Computed values

Compound & Symmetry & Case & Functional & Total spin magnetic moment of the cell [Bohr magnetons] & Maximum local spin moment [Bohr magnetons] \\
\hline
vacancy-ordered double perovskite Cs₂ZrCl₆ & - & neutral vacancy on the Zr sublattice, 36-atom host supercell & optB88-vdW & 2 & 0.495 \\
La2STe2 & Cmc21 & Bi substituting for Te (10-fold site), 1 in 12 & DFT (LDA) & 1 & 0.571 \\